According to PBEsol, inverse perovskite Ca₃TlN has a ρ of 4.85 g/cc, an energy above the convex hull of competing phases of 29 meV per atom and an electronic density of states at the Fermi level N(E$_F$) of 0.63 per eV per atom.
According to r²SCAN+U, rhombohedral CrIn$_3$O$_6$ [R$\bar{3}$] has a ρ of 6.68 g/cc and an energy above the convex hull of competing phases of 13 meV per atom.